Calculated properties

nitrogen-on-oxygen substitutional defect in amorphous indium-gallium-zinc oxide (In:Ga:Zn molar ratio of 2:1:1), former O site (originally 2 × Ga at 1.86/1.88 Å, 1 × Zn at 2.10 Å, 1 × In at 2.14 Å)
functional: r2SCAN
remark: a learned potential made the glass; not checked against measurements, and a related check on crystals missed; one site in one model
(−1/+1) transition level above the valence band: 0.41 eV

the gas-phase reaction Mg(acnac)2 → Mg(acnac) + acnac, acnac: 4-methylamino-3-penten-2-onato
functional: PBE0-D3(BJ)
Mg-N bond length to the leaving ligand in the reactant: 2.045 Å
Mg-O bond length to the leaving ligand in the reactant: 1.925 Å
overall Wiberg-Mayer bond order between the leaving ligand and the rest of the complex: 0.34
Bader charge of the leaving ligand in the reactant: -0.87 e
electronic dissociation energy to frozen fragments: 537 kJ/mol

amorphous indium gallium zinc oxide with an atomic ratio of In:Ga:Zn = 4:1:1, O atom (of a hydroxyl; neighbours Ga at 1.99 Å (which has 5 O), In at 2.23 Å (6 O); H at 0.992 Å; 0.99 Å from the defect) at interstitial H (charge -1; as a hydroxyl; nearest metals Ga at 2.5 Å, In at 2.6 Å, In at 2.7 Å, Ga at 2.8 Å and In at 3.1 Å)
functional: r²SCAN ΔSCF
remark: a learned potential made the glass; metals trap two of the electrons, and in HSE06 such forms are almost never as stable as charge +1; includes a lasting rearrangement of the glass; without the cell's charged background, about 0.2 eV higher per unit of positive charge
O 1s BE shift vs. mean O BE of the defect-free film: 0.71 eV

amorphous indium gallium zinc oxide with an atomic ratio of In:Ga:Zn = 5:1:6, In atom (bonded to 4 O; to 6 O without the defect; 2.52 Å from the defect) at interstitial H (charge -1; as a hydroxyl; nearest metals Zn at 2.4 Å, Zn at 2.5 Å, In at 2.5 Å, Zn at 2.5 Å and In at 2.9 Å)
functional: r2SCAN
remark: not checked against measurements; a learned potential made the glass; metals trap two of the electrons, and in HSE06 such forms are almost never as stable as charge +1; includes a lasting rearrangement of the glass; without the cell's charged background, about 0.2 eV higher per unit of positive charge; with the core hole its sign may differ
In 1s XPS binding energy shift (initial-state approximation) referenced to the mean of all In sites in the defect-free film: 0.57 eV
ΔEB(In 1s, initial state) with respect to the same site in the defect-free cell: 0.50 eV

gas-phase dipolar dissociation e⁻ + Mo(C₆H₆)(CO) → Mo(C₆H₆)⁻ + CO⁺ + e⁻
functional: ωB97M-V//ωB97X-D3(BJ)
remark: not checked against measurements
0 K thermochemical limit for the reaction: 15.66 eV

monoclinic (P21/c) Hf0.5Zr0.5O2 with Si on 6.25% of the cation sites, clamped to the polar phase's (001) plane at 0% biaxial strain, in its own lowest orientation, one quasi-random Hf15Zr15Si2O64 cell
functional: r²SCAN+rVV10
remark: not checked against measurements; the monoclinic phase is strongly distorted
pseudocubic short-axis length: 5.023 Å
bpc (apc ≤ bpc ≤ cpc): 5.171 Å
max(apc, bpc, cpc): 5.294 Å

amorphous indium gallium zinc oxide with an atomic ratio of In:Ga:Zn = 5:1:3, O atom (bonded to 2 Ga and 1 Zn; 3.88 Å from the defect) at interstitial H (charge +1; as a hydroxyl; nearest metals Zn at 2.4 Å, In at 2.6 Å, Ga at 2.6 Å, In at 2.8 Å and In at 3.1 Å)
functional: r2SCAN
remark: not checked against measurements; a learned potential made the glass; without the cell's charged background, about 0.2 eV higher per unit of positive charge; with the core hole its sign may differ
O 1s XPS binding energy shift (initial-state approximation) referenced to the mean of all O sites in the defect-free film: -0.04 eV
ΔEB(O 1s, initial state) with respect to the same site in the defect-free cell: 0.07 eV

clean Si0.5Ge0.5(001)-2×1, band of the Ge-H stretch of GeH3 bonded to Si (one mode per cell) at the reacting site after the step GeH4(g) → GeH3* + H* (at the two atoms of one dimer (bare Si and bare Si)), A_cell = 2.5 nm²
functional: PBEsol
remark: not checked against measurements; the product may have lower forms
infrared intensity I⊥ (per cell, field perpendicular to the surface plane): 5.0 km/mol

splitting of surface-bound NH into adsorbed hydrogen and nitrogen atoms on Al/Ni-terminated NiAl(110)
functional: RPBE//rev-vdW-DF2
remark: not checked against measurements
energy of reaction with all species adsorbed separately: 0.57 eV

N3≡Ga• dangling bond near the SiO₂/Al₀.₂₅Ga₀.₇₅N polar-face interfaces, 0.6 Å into the Al0.25Ga0.75N from interface 1, the metal face, (0001), of Al0.25Ga0.75N against SiO2, total charge 0, reaction: Ga• + HF → Ga-F + H
functional: HSE06
remark: one path at one site in one model; the released atom ends up bonded, not free; an end point may not be fully relaxed; the start is hardly a minimum; the path dips below its end; not checked against measurements
ΔE = E_final − E_initial: -1.03 eV

hydroxylated α-Al₂O₃ (0001) facet with bridge-bonded OH at a surface concentration of 15.3/nm², Si atom (in Cl5Si2; bonded to 3 Cl and Si) of the adsorbed product of the step O-H* + Si2Cl6 → O-Si(SiCl3)Cl2* + HCl (SiCl3 = trichlorosilyl), adsorbate coverage of 0.73 per nm²
functional: HSE06 ΔSCF on r²SCAN+rVV10 geometries
remark: not checked against measurements; the product may have lower forms
Si 2p3/2 binding energy shift relative to Si bonded to 3 Cl and Si in gas-phase Si₂Cl₆: -3.26 eV

gas-phase dissociative ionization e⁻ + GaH3(py) → GaH3⁺ (as loosely held pieces) + pyridine + 2 e⁻, py: pyridine
functional: B2GP-PLYP-D3(BJ)//ωB97X-D3(BJ)
remark: not checked against measurements
0 K thermochemical limit for the reaction: 11.13 eV

gaseous CrCp, name: (cyclopentadienyl)chromium
functional: ωB97M-V without VV10//ωB97X-D3(BJ)
μ: 3.14 D

B1 MgO, P at the O position, lowest formation energy configuration for each q
functional: HSE06
remark: the supercell may bias an open shell's anisotropy; not checked against measurements
minimum principal component of the elastic dipole tensor for q = 0 (positive = expansive): 16.1 eV
middle principal value of the elastic dipole tensor Pij at q = 0 (positive = expands the crystal): 24.2 eV
largest principal value of the elastic dipole tensor in charge state 0 (positive for lattice expansion): 24.2 eV

aqueous oxidation of the Si-Si bond of Si(SiH3)F2-SiH3 (a cluster model of silicon) by H2O2 with H3O⁺, 3 more explicit waters, c(etchant) = 1 mol/L, etchant preassembled, oxidation in multiple steps
functional: LC-ωPBE-D3(BJ)/SMD//B3LYP-D4
remark: this method missed its lab check; the change with temperature is unreliable
log10 k (Eyring, per bond, k in s⁻¹, 80 °C, 1 M preassociated etchant): -2.6

isolated system of one neutral sodium atom and one neutral lead atom, zero of energy at infinitely separated atoms, lowest electronic state obtained
functional: scalar-relativistic LDA
remark: not checked against measurements; lacks spin-orbit coupling, which matters here
energy relative to the separated atoms at R = 1.5 Å: 14.53 eV
energy relative to the separated atoms at R = 1.6 Å: 9.784 eV
energy relative to the separated atoms at R = 1.8 Å: 4.225 eV
energy relative to the separated atoms at R = 2 Å: 1.403 eV
energy relative to the separated atoms at R = 2.2 Å: -0.070 eV
energy relative to the separated atoms at R = 2.4 Å: -0.823 eV

homogeneous gas reaction in which PtCl₂(CO)₂ and BH₃ swap ligands to yield PtHCl(CO)₂ and BH₂Cl
functional: transition-state theory with Eckart tunneling on CCSD(T)//ωB97X-D3(BJ)
remark: not checked against measurements; overstated, as the saddle lies below the reactants; its basis overbinds saddles with such heavy atoms, so the barrier is probably too low
log₁₀[k∞(100 °C)/(cm³ molec⁻¹ s⁻¹)]: -12.0
log₁₀[k∞(200 °C)/(cm³ molec⁻¹ s⁻¹)]: -12.3
log₁₀[k∞(300 °C)/(cm³ molec⁻¹ s⁻¹)]: -12.4
log₁₀[k∞(400 °C)/(cm³ molec⁻¹ s⁻¹)]: -12.5

Si (Fd-3m, no. 227), antimony impurity on a silicon site at a pure-edge Lomer dislocation, Burgers vector 1/2⟨110⟩, line along ⟨110⟩, glide plane (001), core structure: 5/7 ring, one defect per 15.4 Å of line
functional: HSE06 on r²SCAN geometries
remark: the same calculation in r2SCAN missed its lab check; the crystal between the cell's cores is strongly sheared
dislocation binding energy of the defect with charge +1, positive if attractive: 0.55 eV

cubic GaSb, S at the Sb position
functional: HSE06
remark: an unsure finite-size correction; not converged with the cell's size; spin-orbit coupling matters here, and is left out; this method missed its lab check
(0/+1) donor level above the valence band: 0.81 eV
(0/+1) donor level below the conduction band: 0.07 eV
experiment: GaSb (F-43m): defect level below the conduction band 75 meV (for S, donor, below the zone-centre conduction edge; state associated with X minima, hydrostatic pressure electrical measurements)

bare Ru(0001), acetone adsorbed, 1.01 nm² cell
functional: transition-state theory on r²SCAN+rVV10
Arrhenius desorption activation energy of the intact molecule at 250 °C: 1.25 eV
log₁₀ of the Arrhenius prefactor for desorption of the intact molecule, in s⁻¹, at 250 °C: 18.6
log10 of the first-order rate constant for molecular desorption in s⁻¹ at 150 °C: 3.7
log10 of the first-order rate constant for molecular desorption in s⁻¹ at 250 °C: 6.6
log10 of the first-order rate constant for molecular desorption in s⁻¹ at 350 °C: 8.5
log10 of the first-order rate constant for molecular desorption in s⁻¹ at 450 °C: 9.9

H at the coincidence boundary between Mo (001) and TiN (001), lowest-energy interstitial site, 1 solute per 0.79 nm², 8:9 surface-cell coincidence, twist 45°, TiN strain -0.7% and -0.7%
functional: r2SCAN
remark: not checked against measurements; an idealized interface, with no sites tried inside the TiN
solute trapping energy relative to an interstitial site in bulk Mo, negative if trapped: -0.74 eV

Cu (Fm-3m, no. 225), freestanding 1.86-nm-thick (111)-oriented thin film, 9 ML thick
functional: r2SCAN
remark: not checked against measurements
energy ΔE above the bulk crystalline phase (T = 0 K): 0.118 eV atom⁻¹
excess energy per unit nominal surface area at 0 K: 1.54 J/m^2

ZnInGaO4 (R3m), Sn on In's site, with the pure elements as reservoirs
functional: r²SCAN with HSE06 band edges
remark: not checked against measurements
formation energy ΔEf with the Fermi level at the center of the bandgap: -0.90 eV
most stable charge state with the Fermi level at midgap: 1 e

an isolated pair of neutral Rh and Os atoms, lowest electronic state found, the interaction energy over the bare nuclei's repulsion
functional: scalar-relativistic r²SCAN
remark: not checked against measurements; lacks spin-orbit coupling, which matters here
screening function χ at an internuclear separation of 1.1 Å: 0.00319
screening function χ at an internuclear separation of 1.2 Å: 0.00207
screening function χ at an internuclear separation of 1.3 Å: 0.00131
screening function χ at an internuclear separation of 1.4 Å: 0.000798
screening function χ at an internuclear separation of 1.5 Å: 0.000457
screening function χ at an internuclear separation of 1.6 Å: 0.000236